Simulation summary

1. tetragonal ZrO2 (P42/nmc), clamped to the polar phase's (011) plane at +3% biaxial strain, in its own lowest orientation: r2SCAN+rVV10 (remark: the tetragonal cell is distorted, and is tetragonal only on average) mean Bader charge on Zr atoms 2.69 e, mean Bader charge on O atoms -1.34 e